Compound; Symmetry; experiment; Method; Remark; Heat of formation [eV atom⁻¹]
pyrite-type silica; Pa-3; SiO2 (tridymite): formation enthalpy = -217.1 kcal/mol; DFT-HSE06; -; -2.40
HfCsBr3; P63/mmc; -; DFT-r2SCAN; -; -1.59
Pt5Ni4; C2/m; -; mBEEF; doubtful: it includes the strain energy of another functional's geometry; -0.13
In2Pb2O5; Immm; -; SevenNet-l3i5 (machine-learned potential); -; -0.96